Q: What does PBEsol give for CoAl2 [P-3m1]?
A: The cell length a is 2.753 Å, the c is 6.066 Å, the ρ_calc is 4.708 g/cm³ and the average nearest-neighbor distance is 2.428 Å.

Task: estimate the PBE+D3(BJ) result for tetragonal Al2Ga2InAs5 [No. 119] (+2% biaxial strain in the (001) plane).
Answer: hole effective mass (harmonic mean over directions) 0.099 m_e, strain energy per atom 5.638 meV per atom and average in-plane stress (tensile positive) 1.859 GPa

Q: What does PBEsol give for tetragonal Zn2MgO3 [No. 119] (-1.2% biaxial strain in the (001) plane)?
A: The strain energy per atom is 1.089 meV per atom and the average in-plane stress (tensile positive) is -1.249 GPa.

Q: What does vdW-DF give for rhombohedral ZnPbSeTe [No. 160]?
A: The E_f is -0.4 eV atom⁻¹.

Q: What does PBEsol+U give for tetragonal ordered Hf0.5Zr0.5O2 [No. 115]?
A: The electron effective mass m* is 0.78 m_e.

Q: What does PBE give for Cs2CrCl4 [I4/mmm] (+2% biaxial strain in the (001) plane, other dimensions held)?
A: The theoretical VBM–CBM gap is 0.0 eV.

Task: estimate the PBEsol result for LiPF6 [R-3] (+1% biaxial strain in the (0001) plane).
Answer: electron effective mass m* 0.82 m_e

Task: estimate the MACE-MPA-0 (machine-learned potential) result for CoAl [P3m1].
Answer: E_f -0.1 eV atom⁻¹
In experiments on CoAl (ξ), the formation enthalpy is -110 kJ/mol.